Calculated properties

formula  symmetry  theory  remark  result
Ag14Sb12O37  Imm2  r2SCAN  the magnetic order is undecided  maximum local magnetic moment 0.39 μB; μ_0M 0.01 T; modulus of the electron spin polarization P(E_F) 61 %; energy of the lowest non-ferromagnetic order relative to the ferromagnetic state 0.0 meV per magnetic atom
Sc₄NbC₄  C2/m  r2SCAN  the magnetic order is undecided  maximum local magnetic moment 0.06 μB; μ_0M 0.09 T; modulus of the electron spin polarization P(E_F) 36 %
NpCoC  P42/mmc  r2SCAN  -  maximum local magnetic moment 3.23 μB; μ_0M 0.00 T; modulus of the electron spin polarization P(E_F) 0.00 %; energy of the lowest non-ferromagnetic order relative to the ferromagnetic state -93 meV per magnetic atom
AgV₂F₇  P1̄  r2SCAN  -  maximum local magnetic moment 1.58 μB; μ_0M 0.32 T; energy of the lowest non-ferromagnetic order relative to the ferromagnetic state 4 meV per magnetic atom
copper molybdate (CuMoO₄)  P4₂/m  r2SCAN+U  -  maximum local magnetic moment 0.68 μB; μ_0M 0.00 T; energy of the lowest non-ferromagnetic order relative to the ferromagnetic state -7 meV per magnetic atom
Ni₃GaSb  Pnma  HSE06  -  maximum local magnetic moment 0.42 μB; μ_0M 0.16 T
LaNiO₃  P6̄2c  r2SCAN  -  maximum local magnetic moment 0.91 μB; μ_0M 0.00 T; modulus of the electron spin polarization P(E_F) 0.00 %; energy of the lowest non-ferromagnetic order relative to the ferromagnetic state -5 meV per magnetic atom
MnN₄  I4₁/amd  r2SCAN  -  maximum local magnetic moment 2.99 μB; μ_0M 0.49 T; modulus of the electron spin polarization P(E_F) 100 %; energy of the lowest non-ferromagnetic order relative to the ferromagnetic state 67 meV per magnetic atom
CaFe₅O₉  P2₁/c  r2SCAN+U  -  maximum local magnetic moment 3.89 μB; μ_0M 0.00 T; energy of the lowest non-ferromagnetic order relative to the ferromagnetic state -181 meV per magnetic atom
VWAs₄  C2/m  r2SCAN  the magnetic order is undecided  maximum local magnetic moment 0.70 μB; μ_0M 0.09 T; modulus of the electron spin polarization P(E_F) 26 %; energy of the lowest non-ferromagnetic order relative to the ferromagnetic state 2 meV per magnetic atom
uranium borocarbide (UBC)  Cmcm  r2SCAN  -  maximum local magnetic moment 1.00 μB; μ_0M 0.00 T; modulus of the electron spin polarization P(E_F) 0.00 %
TcAs₂₃Te₂₄Se₂₃Br  P1  r2SCAN+rVV10  -  maximum local magnetic moment 1.37 μB; μ_0M 0.02 T
Mg₈Hg₃TcTe₁₂  P1  r2SCANh  -  maximum local magnetic moment 3.63 μB; μ_0M 0.00 T; energy of the lowest non-ferromagnetic order relative to the ferromagnetic state -1 meV per magnetic atom
Fe₂Co₄ZnAl  P4/mmm  r2SCAN  -  maximum local magnetic moment 2.94 μB; μ_0M 1.37 T; modulus of the electron spin polarization P(E_F) 48 %; energy of the lowest non-ferromagnetic order relative to the ferromagnetic state 207 meV per magnetic atom
V₃RuPd₄  Pmmm  r2SCAN  -  maximum local magnetic moment 1.66 μB; μ_0M 0.00 T; modulus of the electron spin polarization P(E_F) 0.00 %; energy of the lowest non-ferromagnetic order relative to the ferromagnetic state -47 meV per magnetic atom
Gd₃Mg₂Si₃O₁₁N  F222  r2SCAN  the magnetic order is undecided  maximum local magnetic moment 6.88 μB; μ_0M 0.18 T; energy of the lowest non-ferromagnetic order relative to the ferromagnetic state 0.0 meV per magnetic atom